Computed values

| compound | system | method | remark | upper bound on log10(k∞/s⁻¹) at 200 °C | upper bound on log10(k∞/s⁻¹) at 300 °C | upper bound on log10(k∞/s⁻¹) at 400 °C |
|---|---|---|---|---|---|---|
| gas-phase reaction MoCl6 → MoCl5 + Cl | - | a collision-limit estimate on ωB97M(2)//PBE0-D3(BJ) | not checked against measurements | 3.8 | 6.2 | 8.0 |
| gas-phase reaction BBr3(NH3) → BBr3 + NH3 | - | a collision-limit estimate on PBE0-D3(BJ) | not checked against measurements | 5.1 | 7.3 | 8.8 |
| gas-phase reaction GaCpMe2 → GaCpMe + Me | - | a collision-limit estimate on r2SCAN-D4//PBE0-D3(BJ) | not checked against measurements | -12.8 | -7.4 | -3.5 |
| gas-phase reaction Li(NEtMe) → Li + NEtMe | - | a collision-limit estimate on CCSD(T)//PBE0-D3(BJ) | not checked against measurements | -10.9 | -6.1 | -2.8 |
| gas-phase reaction Hf(NMe2)3(OSiH3) → Hf(NMe2)2(OSiH3) + NMe2 | - | a collision-limit estimate on PBE0-D3(BJ) | not checked against measurements | -21.0 | -13.8 | -8.7 |
| the gas-phase reaction Mg(SiH3)2 → Mg(SiH3) + SiH3 | - | a collision-limit estimate on CCSD(T)//PBE0-D3(BJ) | not checked against measurements | -10.0 | -5.2 | -1.9 |
| the gas-phase reaction Cu(acac)(PH3) → Cu(acac) + PH3 | acac: acetylacetonato | a collision-limit estimate on ωB97M(2)//PBE0-D3(BJ) | not checked against measurements | 0.2 | 3.1 | 5.1 |
| gas-phase reaction Ge(NEtMe)2 → Ge(NEtMe) + NEtMe | - | a collision-limit estimate on ωB97M-V//PBE0-D3(BJ) | not checked against measurements | -10.4 | -5.0 | -1.2 |
| gas-phase reaction [Sr(NEt2)2]2 → 2 Sr(NEt2)2 | - | a collision-limit estimate on ωB97M-V//PBE0-D3(BJ) | not checked against measurements | -4.0 | 0.5 | 3.7 |
| gas-phase reaction Cd(NH2)2 → Cd(NH2) + NH2 | - | a collision-limit estimate on r2SCAN-D4//PBE0-D3(BJ) | not checked against measurements | -11.5 | -6.4 | -2.8 |
| the gas-phase reaction NiCl2(CO) → NiCl2 + CO | - | a collision-limit estimate on PBE0-D3(BJ) | not checked against measurements; a ground state's spin is unsure | 9.5 | 10.6 | 11.4 |
| gas-phase reaction ReCp(CO)2(OH2) → ReCp(CO)2 + H2O | - | a collision-limit estimate on r2SCAN-D4//PBE0-D3(BJ) | not checked against measurements | 6.3 | 8.2 | 9.5 |
| the gas-phase reaction ReCp(CO)2(SMe2) → ReCp(CO)2 + Me2S | - | a collision-limit estimate on ωB97M(2)//PBE0-D3(BJ) | not checked against measurements | -5.1 | -0.9 | 2.1 |
| gas-phase reaction GaHMe2 → GaHMe + Me | - | a collision-limit estimate on PBE0-D3(BJ) | not checked against measurements | -15.8 | -9.8 | -5.6 |
| the gas-phase reaction GeH3(SiH3) → GeH3 + SiH3 | - | a collision-limit estimate on CCSD(T)//PBE0-D3(BJ) | not checked against measurements | -15.7 | -9.9 | -5.8 |
| gas-phase reaction SnH3(hmds) → SnH3 + hmds | hmds: bis(trimethylsilyl)amido | a collision-limit estimate on ωB97M(2)//PBE0-D3(BJ) | not checked against measurements | -18.4 | -11.8 | -7.2 |